Calculations on MgNb2Ir3 (space group P4/mmm) with r²SCAN yield an electron occupation of the 4d subshell per niobium atom of 4.1, a centroid of the occupied Nb 4d PDOS (EF = 0) of -3.05 eV, an electron occupation of the 5d subshell per iridium atom of 8.0 and a centroid of the occupied Ir 5d PDOS (EF = 0) of -3.13 eV.